DFT results

[r2SCAN+U shifted to the HSE06 gap] FrWF6 (space group C2/c): refractive index at 589 nm (along b) = 1.56, refractive index at 589 nm (at 27° from a) = 1.57, refractive index at 589 nm (at 18° from c) = 1.58
[r2SCAN shifted to the HSE06 gap] EuY(BO3)2 (space group R-3): refractive index at 589 nm (across c) = 1.85, refractive index at 589 nm (along c) = 1.75
[r2SCAN+rVV10 shifted to the HSE06 gap] Hf2ZrSe6 (space group C2/m): refractive index at 589 nm (at 34° from c) = 3.24, refractive index at 589 nm (along b) = 4.70, refractive index at 589 nm (at 49° from a) = 4.75
[r2SCAN+rVV10 shifted to the HSE06 gap] K3PmY2Te6 (space group C2/m): refractive index at 589 nm (perpendicular to the ab plane) = 2.57, refractive index at 589 nm (along b) = 2.87, refractive index at 589 nm (along a) = 2.87
[r2SCAN+rVV10 shifted to the HSE06 gap] BaLa2PtTe5 (space group P4/mbm): refractive index at 589 nm (across c) = 3.51, refractive index at 589 nm (along c) = 4.02
[r2SCAN+rVV10 shifted to the HSE06 gap] NH4NiMoSe4 (space group P1): refractive index at 589 nm (at 38° from b) = 2.48, refractive index at 589 nm (nearly perpendicular to the ab plane) = 2.50, refractive index at 589 nm (at 13° from a) = 2.98
[r2SCAN shifted to the HSE06 gap] TlH2F3 (space group C2/c): refractive index at 589 nm (perpendicular to the ab plane) = 1.66, refractive index at 589 nm (along b) = 1.68, refractive index at 589 nm (along a) = 1.69
[r2SCAN shifted to the HSE06 gap] CsGaUO2(PO4)2 (space group P-1): refractive index at 589 nm (at 37° from b) = 1.59, refractive index at 589 nm (at 39° from c) = 1.62, refractive index at 589 nm (at 32° from a) = 1.66
[r2SCAN+U+rVV10 shifted to the HSE06 gap] MnCrCl6 (space group C2): refractive index at 589 nm (at 46° from c) = 2.29, refractive index at 589 nm (along b) = 2.37, refractive index at 589 nm (at 30° from a) = 2.73
[r2SCAN shifted to the HSE06 gap] KTlOs2O8 (space group C2/m): refractive index at 589 nm (at 17° from a) = 1.82, refractive index at 589 nm (along b) = 1.91, refractive index at 589 nm (at 16° from c) = 2.02
[r2SCAN+rVV10 shifted to the HSE06 gap] FrLaS2 (space group P63/mmc): refractive index at 589 nm (across c) = 2.29, refractive index at 589 nm (along c) = 2.22
[r2SCAN+rVV10 shifted to the HSE06 gap] In2ZrBr4Cl2 (space group C2/m): refractive index at 589 nm (at 63° from a) = 2.30, refractive index at 589 nm (along b) = 2.30, refractive index at 589 nm (at 25° from c) = 2.40
[r2SCAN+rVV10 shifted to the HSE06 gap] C16H11N4O3Re (space group P-1): refractive index at 589 nm (at 43° from c) = 1.85, refractive index at 589 nm (at 33° from b) = 2.07, refractive index at 589 nm (at 36° from a) = 2.23
[r2SCAN+U shifted to the HSE06 gap] AlCrV2O6 (space group R3): refractive index at 589 nm (across c) = 2.29, refractive index at 589 nm (along c) = 2.25
[r2SCAN+rVV10 shifted to the HSE06 gap] CaAg2F12 (space group P-4m2): refractive index at 589 nm (across c) = 2.09, refractive index at 589 nm (along c) = 2.06
[r2SCAN+rVV10 shifted to the HSE06 gap] Eu4OCl6 (space group P63mc): refractive index at 589 nm (across c) = 1.93, refractive index at 589 nm (along c) = 1.96